Calculated properties

- CuAu-I-type Ga₂SbAs: r²SCAN+rVV10 mean surface energy of the equilibrium shape 0.732 J/m², share of the equilibrium shape on its main form of face 59 %, flatness of the equilibrium shape 1, elongation of the equilibrium shape 1, sphericity of the equilibrium shape 0.93, formation energy of a 5 nm particle -0.139 eV per atom
- Fe-Ga-Al compound FeGaAl (P4/nmm): r2SCAN mean surface energy of the equilibrium shape 1.38 J/m², share of the equilibrium shape on its main form of face 46 %, flatness of the equilibrium shape 1.14, elongation of the equilibrium shape 1, formation energy of a 5 nm particle 0.052 eV per atom
- Ta-Nb compound Ta₂Nb₅ (I4/mmm): r²SCAN+rVV10 mean surface energy of the equilibrium shape 2.69 J/m², flatness of the equilibrium shape 1, elongation of the equilibrium shape 1.01, sphericity of the equilibrium shape 0.96, formation energy of a 5 nm particle 0.374 eV per atom
- Ho₂Te₅ (holmium telluride) (Cmcm): rev-vdW-DF2 mean surface energy of the equilibrium shape 0.34 J/m², share of the equilibrium shape on its main form of face 54 %, flatness of the equilibrium shape 2.58, elongation of the equilibrium shape 1.01, sphericity of the equilibrium shape 0.79, formation energy of a 5 nm particle -0.938 eV per atom
- V₁₂CuGe₃ (vanadium copper germanide) (Pmmm): PBEsol mean surface energy of the equilibrium shape 2.53 J/m², flatness of the equilibrium shape 1.003, elongation of the equilibrium shape 1, sphericity of the equilibrium shape 0.97, formation energy of a 5 nm particle -0.014 eV per atom
- Ba-Pt-Ag compound BaPt₃Ag₂ (P6/mmm), face: (0 0 1): r2SCAN mean surface energy of the equilibrium shape 1.18 J/m², share of the equilibrium shape on its main form of face 29 %, flatness of the equilibrium shape 1, elongation of the equilibrium shape 1.07, sphericity of the equilibrium shape 0.97, formation energy of a 5 nm particle -0.283 eV per atom
- Sc₄GeSe₃ (P2/c): r2SCAN mean surface energy of the equilibrium shape 0.63 J/m², flatness of the equilibrium shape 1.02, elongation of the equilibrium shape 1, sphericity of the equilibrium shape 0.81, formation energy of a 5 nm particle -1.543 eV per atom
- ZrSiSb (P4/nmm): r2SCAN mean surface energy of the equilibrium shape 1.10 J/m², share of the equilibrium shape on its main form of face 31 %, flatness of the equilibrium shape 1.286, elongation of the equilibrium shape 1, sphericity of the equilibrium shape 0.94, formation energy of a 5 nm particle -0.454 eV per atom
- CsNi₂As₂ (cesium nickel arsenide) (C2/m): r2SCAN mean surface energy of the equilibrium shape 0.45 J/m², share of the equilibrium shape on its main form of face 28 %, flatness of the equilibrium shape 1.51, elongation of the equilibrium shape 1.18, sphericity of the equilibrium shape 0.87, formation energy of a 5 nm particle -0.385 eV per atom
- Sr₃Cu₂Sc₂O₅S₂ (I4/mmm): r²SCAN+rVV10 mean surface energy of the equilibrium shape 1.05 J/m², share of the equilibrium shape on its main form of face 51 %, flatness of the equilibrium shape 1.19, elongation of the equilibrium shape 1, sphericity of the equilibrium shape 0.92, formation energy of a 5 nm particle -2.571 eV per atom
- ZrTa₂C₃ (zirconium tantalum carbide) (P3̄m1): r2SCAN mean surface energy of the equilibrium shape 1.73 J/m², share of the equilibrium shape on its main form of face 100 %, flatness of the equilibrium shape 1, elongation of the equilibrium shape 1, sphericity of the equilibrium shape 0.81, formation energy of a 5 nm particle -0.634 eV per atom
- NbS (niobium monosulfide) (P6̄m2), face: (0 0 1): PBEsol (remark: with most of the surface rearranged) mean surface energy of the equilibrium shape 1.26 J/m², share of the equilibrium shape on its main form of face 57 %, flatness of the equilibrium shape 1, elongation of the equilibrium shape 1.08, sphericity of the equilibrium shape 0.97, formation energy of a 5 nm particle -0.941 eV per atom